Simulation summary

According to r²SCAN, In3ZrLa12 (P4/mmm) has a number of electrons in occupied 5s states per In atom of 1.2, an occupied In 5s band centre relative to E_F of -5.16 eV, a number of electrons in occupied 5p states per In atom of 2.1 and an occupied In 5p band centre relative to E_F of -1.20 eV. At the r2SCAN + SOC level, C13H8Cl2O (C2/c) shows a valence-band spin splitting of 0.00 meV, a valence-band spin-splitting constant of 0.00 eV Å, a conduction-band spin splitting of 0.00 meV and a spin-splitting coefficient α_CB of 0.00 eV Å. According to r2SCAN+rVV10, C5H7CdCl2NO2 (P212121) has an average Bader volume of N of 9.6 Å^3, an average Bader volume of H of 5.0 Å^3, an average Bader volume of Cd of 15.3 Å^3, an average Bader volume of C of 11.3 Å^3, an average Bader volume of O of 15.5 Å^3 and an average Bader volume of Cl of 31.2 Å^3. At the r2SCAN+rVV10 level, ErCeTe3 (Cmcm) shows a hole effective mass along the c axis of 0.27 mₑ, a hole effective mass along b of 0.76 mₑ and an effective hole mass parallel to a of 0.87 mₑ.